Computed values

PBEsol predicts that Ru5Fe3 (#10) has an average nearest-neighbor distance at the 12-coordinate Ru site of 2.598 Å.